LaO14ScSi4Y2 [C2]; LDA; calculated density: 4.184 g/cm3; average distance from each atom to its closest neighbor: 1.732 angstrom; length of lattice vector a: 10.46 angstrom; unit cell dimension b: 8.808 angstrom; lattice constant c: 6.855 angstrom; conventional unit cell angle β: 118.7 deg